First-principles data

hexagonal Ta3NiS6 in P6_322 by PBEsol+DMFT => maximum long-time d-shell magnetic moment in the paramagnetic phase 0.591 μB, maximum equal-time d-shell moment 1.101 μB
orthorhombic MoMn2B4 in Immm, neutral boron vacancy (V_{B}) (3-fold site), 35 atoms per supercell by PBEsol+DMFT => maximum long-time d-shell magnetic moment in the paramagnetic phase 1.669 μB, maximum equal-time d-shell moment 2.456 μB